DFT-HSE06 gives Al6Ti(100) in C2/m (14.2 Å thick) (remark: doubtful: it includes the strain energy of another functional's geometry) a surface energy σ of 0.9 J m-2. DFT-PBEsol gives ReSeTe(110) in F-43m (9.0 Å thick) a surface energy σ of 1.2 J m-2. DFT-PBEsol gives Mg13Mn(110) in C2/m (14.2 Å thick) (remark: not the ground state) a surface energy σ of 0.7 J m-2. PET-OMat-S (machine-learned potential) gives Co2Ni2Pt(001) in C2/m (4.0 Å thick) a surface energy σ of 2.5 J m-2. PET-OMat-S (machine-learned potential) gives AuCuSn3(010) in P-1 (13.8 Å thick) a surface energy σ of 0.3 J m-2. HSE12s gives FeNi2Rh(100) in I4/mmm (3.6 Å thick) (remark: doubtful: it includes the strain energy of another functional's geometry) a surface energy σ of 1.6 J m-2. DFT-HSE06 gives Nb3Se4(0001) in P63/m (8.6 Å thick) (remark: doubtful: it includes the strain energy of another functional's geometry) a surface energy σ of 1.1 J m-2. HSEsol predicts that ordered Ta0.8Nb0.2Mo(110) in P4/mmm (9.0 Å thick) (remark: doubtful: it includes the strain energy of another functional's geometry) has a surface energy σ of 3.1 J m-2. DFT-r2SCAN predicts that the (100) surface of Ta2NbSi2 in P4/mbm (6.7 Å film) has a surface energy σ of 2.7 J m-2. DFT-PBEsol predicts that monoclinic aluminum orthoniobate(110) in C2/m (3.6 Å thick) has a surface energy σ of 0.8 J m-2. r²SCAN+D3(BJ) predicts that the (10-10) surface of YSeF in P63/mmc (10.5 Å film) has a surface energy σ of 1.1 J m-2. DFT-r2SCAN gives the (100) surface of FePdNi in I4mm (5.2 Å film) (remark: doubtful: it includes the strain energy of another functional's geometry) a surface energy σ of 2.0 J m-2. DFT-PBEsol predicts that CuNi3SbSn2(010) in Cm (8.0 Å thick) has a surface energy σ of 1.4 J m-2. SevenNet-l3i5 (machine-learned potential) gives the (11-20) surface of Sc2SnN in R-3m (6.5 Å film) a surface energy σ of 0.9 J m-2. rSCAN predicts that AlAsInSb(100) in Pmn21 (19.5 Å thick) (remark: doubtful: it includes the strain energy of another functional's geometry) has a surface energy σ of 0.5 J m-2. vdW-DF2 predicts that Co3Cu2Ni(11-20) in P-6m2 (7.4 Å thick) (remark: doubtful: it includes the strain energy of another functional's geometry) has a surface energy σ of 1.8 J m-2. DFT-r2SCAN predicts that lithium niobate-type magnesium titanium trioxide(11-20) (10.1 Å thick) has a surface energy σ of 1.5 J m-2. SevenNet-l3i5 (machine-learned potential) predicts that Cr3MoRh4(100) in I4/mmm (7.5 Å thick) (remark: not the ground state) has a surface energy σ of 2.1 J m-2. DFT-r2SCAN gives AlGaS2Se(010) in Cm (5.6 Å thick) (remark: doubtful: the cells may differ in a second way, such as a distortion that only some of them made, so their differences needn't come from the stated change) a surface energy σ of 0.5 J m-2. DFT-r2SCAN gives L21 AlCu2Sc(110) (4.3 Å thick) a surface energy σ of 1.5 J m-2. HSEsol gives a (10-11)-oriented surface of Ru (elemental ruthenium) (4.1 Å thick) (remark: doubtful: it includes the strain energy of another functional's geometry) a surface energy σ of 3.3 J m-2. DFT-r2SCAN predicts that Hg3S2Se(010) in Cc (19.0 Å thick) has a surface energy σ of 0.2 J m-2. PET-OMat-S (machine-learned potential) gives the (110) surface of Sr3Cu2Ge3 in Cmcm (7.9 Å film) a surface energy σ of 0.8 J m-2. DFT-r2SCAN predicts that AgSr2Zn(010) in Amm2 (6.8 Å thick) has a surface energy σ of 0.6 J m-2. HISS predicts that CaFHO(100) in Pmn21 (10.6 Å thick) (remark: doubtful: it includes the strain energy of another functional's geometry) has a surface energy σ of 0.8 J m-2. r²SCAN+rVV10 predicts that GeNiP3(010) in Cc (10.6 Å thick) has a surface energy σ of 1.0 J m-2. DFT-r2SCAN gives the (101) surface of PtGaSi in P4/nmm (10.1 Å film) a surface energy σ of 1.0 J m-2. DFT (LDA) gives the (010) surface of Bi2S2Se in Immm (11.1 Å film) (remark: doubtful: it includes the strain energy of another functional's geometry) a surface energy σ of 0.3 J m-2. SOGGA predicts that AuBa2Ca(11-20) in R3m (6.7 Å thick) (remark: doubtful: it includes the strain energy of another functional's geometry) has a surface energy σ of 0.5 J m-2. WC gives GePt2Sr(10-10) in P63/mmc (3.8 Å thick) (remark: doubtful: it includes the strain energy of another functional's geometry) a surface energy σ of 1.7 J m-2. r²SCAN+rVV10 gives CuGe2Mg2Ni(010) in Ibam (18.5 Å thick) a surface energy σ of 1.1 J m-2. DFT (LDA) gives CdPb4S3Se2(11-20) in R3m (6.2 Å thick) (remark: doubtful: it includes the strain energy of another functional's geometry) a surface energy σ of 0.6 J m-2.